Computed values

We ran r2SCAN+rVV10, against HSE06's band edges on the H interstitial in orthorhombic BeSc2Te4 in Pnma, orthorhombic and found that its donor ionization energy ΔED from the conduction band edge is 0.83 eV, its acceptor CTL w.r.t. VBM is 0.39 eV, its min(ET − EV, EC − ET) for the deepest defect level is 0.39 eV and its E_f(H_i⁺, EF = E_VBM) is 1.36 eV. When Sc2NiGa in Fm-3m is calculated with DFT-r2SCAN, the mass per unit volume is 5.26 g/cm3, the decomposition energy ΔEd (compound minus competing phases) is 52 meV/atom, the cohesive energy is 4.44 eV per atom and the electronic DOS g(EF) is 0.57 per eV per atom. We ran r2SCAN+rVV10 on monoclinic CaBeI4 in P21/c, monoclinic and found that its B0 is 15 GPa. We ran r2SCAN+rVV10 on hexagonal KTi12Sn2Bi4Sb8 in P6/mmm, hexagonal and found that its modulus of rigidity (G) is 23 GPa and its Young's modulus of elasticity is 61 GPa. When the (10-12) surface of CaNi4B in P6/mmm is calculated with DFT-PBEsol, the surface energy γ is 1.98 J/m^2. When monoclinic Sn5O6 in P21/c, monoclinic is calculated with DFT-r2SCAN, the total magnetic moment per atom is 0.00 μB/atom. When rhombohedral CsNa2P11 in R32, rhombohedral is calculated with DFT-r2SCAN, the mass per unit volume is 2.25 g/cm3, the decomposition energy ΔEd (compound minus competing phases) is 15 meV/atom and the cohesive energy is 3.20 eV per atom. When the (1-10) triclinic Sr4CdSn11O16 surface in P1, triclinic is calculated with DFT-r2SCAN, the surface energy γ is 0.38 J/m^2.